Computed values

| compound | functional | remark | log10(k_des/s⁻¹) at 200 °C | log10(k_des/s⁻¹) at 300 °C | log10(k_des/s⁻¹) at 400 °C |
|---|---|---|---|---|---|
| C2H4 adsorbate on NiSi2(111), Si-terminated | detailed balance with unit sticking on rev-vdW-DF2 | this method missed its lab check on binding energies | 5.5 | 7.4 | 8.8 |